formula	symmetry	method	formation energy from the elements [eV per atom]
SnGa2Rh5Ca2	P4/mbm	DFT (r2SCAN)	-0.67
NiCu3Se4	I-42m	DFT (r2SCAN)	-0.21
Pb2CrO4(TeO3)	P21/c	DFT (r2SCAN)	-1.53
CaMo2O9P2	Pnma	r2SCAN+U	-2.57
Be3Na4O5	C2/c	DFT (r2SCAN)	-2.21
Co2SrGeP	I4mm	DFT (r2SCAN)	-0.59
Zn7Sr3Ba2	P-62m	DFT (r2SCAN)	-0.20
RbN2H6I	C2/c	r2SCAN+rVV10	-0.62